First-principles data

[DFT (PBE)] rock salt SnSb (space group Fm3̄m): near-Fermi-level density of states (DOS, window half-width ≈ 0.2 eV) = 0.475 states/eV per atom, average v_F = 13.04 10⁵ m/s